the gas-phase reaction CH3CH(CH3)CH(CH3)CH3 → CH3CH(CH3)CHCH3 + CH3 | r2SCAN-D4//PBE0-D3(BJ) (remark: not checked against measurements) | reaction enthalpy at 298 K: 322.5 kJ mol⁻¹
gas-phase reaction Se(OiPr)2 + H2O → Se(OH)(OiPr) + iPrOH | ωB97M-V//PBE0-D3(BJ) (remark: not checked against measurements) | reaction enthalpy at 298 K: 16.5 kJ mol⁻¹ | Gibbs free energy of reaction at 298 K and 1 bar: 4 kJ mol⁻¹ | Gibbs free energy of reaction at 500 K and 1 bar: -6 kJ mol⁻¹ | Gibbs free energy of reaction at 700 K and 1 bar: -15 kJ mol⁻¹